Calculated properties

| Formula | Symmetry | System | Theory | ZPL position for electron capture by a center of charge 0 [eV] | Relaxation energy E_rel (electron capture, initial charge 0) [eV] | Average phonon energy for electron capture in charge state 0 [meV] | Huang–Rhys factor S (lower bound, electron capture, q = 0) | Classical activation energy for non-radiative electron capture by a centre of charge 0 [eV] | Emission peak energy for radiative electron capture in charge state 0 [eV] |
|---|---|---|---|---|---|---|---|---|---|
| LaAsO4 | I41/a | Mg on La's site | r²SCAN with HSE06 band edges | 4.86 | 1.28 | 59 | 21.6 | 2.50 | 3.58 |